Simulation summary

## TaMnNiRh (space group I-4m2), -0.75% uniaxial strain along [001]
DFT (PBEsol) results
density of states within about 0.4 eV of the Fermi level: 0.837 states/eV per atom
largest spin moment on one atom: 2.417 μB
energy relative to the unstrained cell: 0.674 meV/atom
uniaxial stress, positive in tension: -1.884 GPa

## GaCoGe (space group Pnma), ε_biax = -0.75% in the (001) plane
r2SCAN meta-GGA results
density of states within about 0.4 eV of the Fermi level: 0.558 states/eV per atom
energy relative to the unstrained cell: 0.826 meV/atom
mean in-plane stress, positive in tension: -1.267 GPa